DFT-LDA gives Y3ZrO (Pm-3m) a heat of formation of -1.29 eV/atom.
rev-vdW-DF2 predicts that orthorhombic CsAuHgTe2 (No. 67) has a heat of formation of -0.48 eV/atom.
N12 predicts that tetragonal AuInPd2 (No. 123) has a heat of formation of -0.42 eV/atom.
HSE06+D3(BJ) gives InAlS3 (C2/m) a heat of formation of -0.96 eV/atom.
DFT (r2SCAN) gives monoclinic KNaZnO2 (No. 15) a heat of formation of -1.52 eV/atom.
DFT (r2SCAN) predicts that tetragonal ordered MgZr0.5Ti0.5 (No. 99) has a heat of formation of 0.02 eV/atom.
DFT (r2SCAN) predicts that hexagonal Rb2CdHgSb2 (No. 187) has a heat of formation of -0.50 eV/atom.
PET-OMAD-S (machine-learned potential) predicts that rhombohedral LaAuSi2 (No. 166) (remark: doubtful: it relaxed to a cell whose proportions differ from the given one's by over 8%) has a heat of formation of -0.58 eV/atom.
DFT (PBEsol) gives orthorhombic La2ScSi2 (No. 71) a heat of formation of -0.68 eV/atom.
MACE-MPA-0 (machine-learned potential) gives tetragonal HfPS (No. 129) a heat of formation of -1.16 eV/atom.
SevenNet-0 (machine-learned potential) gives tetragonal AgAu5In2 (No. 139) a heat of formation of -0.13 eV/atom.
DFT (r2SCAN) gives hexagonal TaIrCo (No. 194) a heat of formation of -0.42 eV/atom.
DFT (r2SCAN) predicts that tetragonal La4YLiS8 (No. 82) has a heat of formation of -2.39 eV/atom.
DFT-LDA predicts that hexagonal Mg3Pt2ZnGa3 (No. 189) (remark: doubtful: it includes the strain energy of another functional's geometry) has a heat of formation of -0.55 eV/atom.
PET-MAD-S 1.6 (machine-learned potential) predicts that orthorhombic TaTiRu3 (No. 63) has a heat of formation of -0.48 eV/atom.
DFT (r2SCAN) gives tetragonal TaPd6Sn (No. 123) a heat of formation of -0.49 eV/atom.
PET-OMAD-S (machine-learned potential) predicts that trigonal In5AlSb6 (No. 156) has a heat of formation of -0.07 eV/atom.
DFT-LDA gives monoclinic Na4H4TeS3 (No. 8) (remark: doubtful: it includes the strain energy of another functional's geometry) a heat of formation of -0.54 eV/atom.
vdW-DF-cx gives In2CdF4 (I4/mmm) a heat of formation of -2.05 eV/atom.
DFT-LDA gives cubic BaO2 (No. 225) (remark: doubtful: a missing or small moment may come from starting with too little spin, or none) a heat of formation of -1.31 eV/atom. When BaO2 (I4/mmm) is measured, the formation enthalpy is -151.9 kcal/mol (single crystal, 298 K).
BEEF-vdW gives ZnSnAsSb (Cc) (remark: doubtful: it includes the strain energy of another functional's geometry) a heat of formation of -0.10 eV/atom.
DFT-LDA gives tetragonal ordered InP0.2As0.8 (No. 119) a heat of formation of -0.21 eV/atom.
DFT (PBEsol) predicts that Ti2Hg (I4/mmm) has a heat of formation of -0.16 eV/atom.
r²SCAN+rVV10 predicts that tetragonal InCoCu2Sn8 (No. 139) has a heat of formation of 0.12 eV/atom.